Simulation summary

| formula | case | functional | remark | result |
|---|---|---|---|---|
| bare m-HfO₂(-111) surface | ordered monolayer of the amine C6H7N (R-NH2 → RNH2*, R = phenyl) | r2SCAN+rVV10 on rev-vdW-DF2 geometries | this kind of calculation missed its lab check; at one density or more, protons moved, so the layer isn't quite the equation's product | surface density that minimises the energy per molecule, of the two values 2.29 and 4.58 2.29 molecules/nm² |
| bare Cu(111) surface | ordered monolayer of the sulfonic acid C10H5F17O3S (R-SO3H → RSO3* + ½ H2, R = 1H,1H,2H,2H-perfluorodecyl) | rev-vdW-DF2 | this kind of calculation missed its lab check | energetically most favorable coverage on a per-molecule basis (out of 2.6, 3.04 and 3.64) 3.64 molecules/nm² |
| clean TiN(100) surface | ordered monolayer of the carboxylic acid C5H10O2 (R-COOH → RCOO* + ½ H2, R = butyl) | rev-vdW-DF2 | this kind of calculation missed its lab check | energetically most favorable coverage on a per-molecule basis (out of 3.2, 3.74 and 4.48) 4.48 molecules/nm² |
| α-SiO₂(0001) (quartz) bearing 9.7 geminal Si-OH groups per nm² | ordered monolayer of the aminosilane C16H34F3NSi (O-H* + R-SiMe2(NMe2) → O-SiMe2R* + HNMe2, R = 12,12,12-trifluorododecyl) | BEEF-vdW on rev-vdW-DF2 geometries | this kind of calculation missed its lab check | energetically most favorable coverage on a per-molecule basis (out of 1.95, 2.44 and 3.25) 1.95 molecules/nm² |
| Al₂O₃(0001) (α phase, clean surface) | ordered monolayer of the amine C18H39N (R-NH2 → RNH2*, R = octadecyl) | optB88-vdW on rev-vdW-DF2 geometries | this kind of calculation missed its lab check | energetically most favorable coverage on a per-molecule basis (out of 2.56, 3.41 and 5.11) 2.56 molecules/nm² |
| TiO₂ (anatase, (101) surface, no adsorbates) | ordered monolayer of the thiol C10H5F17S (R-SH → RS* + H*, R = 1H,1H,2H,2H-perfluorodecyl, H* on a surface anion) | rev-vdW-DF2 | this kind of calculation missed its lab check; at one density or more, protons moved, so the layer isn't quite the equation's product | energetically most favorable coverage on a per-molecule basis (out of 2.07, 2.58 and 3.45) 2.58 molecules/nm² |
| bare Au(111) surface | ordered monolayer of the carboxylic acid C13H26O2 (R-COOH → RCOO* + ½ H2, R = dodecyl) | optB88-vdW on rev-vdW-DF2 geometries | this kind of calculation missed its lab check; without the herringbone reconstruction | energetically most favorable coverage on a per-molecule basis (out of 3.92, 4.58 and 5.49) 5.49 molecules/nm² |
| clean Cu₂O(111) surface | ordered monolayer of the phosphonic acid C11H23O3P (R-PO(OH)2 → RPO3H* + H*, R = undec-10-enyl, H* on a surface anion) | optB88-vdW on rev-vdW-DF2 geometries | this kind of calculation missed its lab check; a non-stoichiometric surface may be more stable; at one density or more, not every molecule is bonded to the surface; at one density or more, protons moved, so the layer isn't quite the equation's product; at one density or more, includes a rearrangement of the surface | surface density that minimises the energy per molecule, of the two values 3.23 and 4.84 3.23 molecules/nm² |
| bare Mo(110) surface | ordered monolayer of the thiol C10H5F17S (R-SH → RS* + ½ H2, R = 1H,1H,2H,2H-perfluorodecyl) | r2SCAN+rVV10 on rev-vdW-DF2 geometries | this kind of calculation missed its lab check | energetically most favorable coverage on a per-molecule basis (out of 2.38, 2.86 and 3.58) 2.86 molecules/nm² |